Simulation summary

diamond(111), with one H on each top C atom, after adsorbing 13.7 H per nm², 0.88 nm² supercell / r²SCAN+rVV10 (remark: a rebuilt layer, which a real surface needn't reach; from a provisional projection) / ICOHP(H-C), mean for added H bonded to 1 C -8.27 eV / avg. H-C bond order from ICOBI, added H on 1 C 0.91